We ran r2SCAN on the scandium rhodium silicide Sc3RhSi3 (C2/m, #12) and found that its 450 nm reflectance is 45 %, its 550 nm reflectance is 43 %, its 633 nm reflectance is 44 % and its 650 nm reflectance is 44 %.
When Ca2Pt7ZnP3 (I-4m2) is calculated with r2SCAN, the interband imaginary permittivity ε″ at 0.5 eV is 30, the interband imaginary permittivity ε″ at 0.75 eV is 26, the interband imaginary permittivity ε″ at 1 eV is 41, the interband imaginary permittivity ε″ at 1.25 eV is 46, the interband imaginary permittivity ε″ at 1.5 eV is 39 and the interband imaginary permittivity ε″ at 2 eV is 20.
When the barium copper chromium fluoride BaCuCrF7 (Cc, #9) is calculated with r²SCAN+U, the volume per atom is 13.0 Å³/atom.
When In(TeO3)Br (P21/c) is calculated with r²SCAN with spin–orbit coupling, the spin splitting ΔEVB is 0.00 meV, the valence-band linear Rashba/Dresselhaus spin-splitting coefficient is 0.00 eV Å, the conduction-band spin splitting is 0.00 meV and the conduction-band spin-splitting coefficient α is 0.00 eV Å.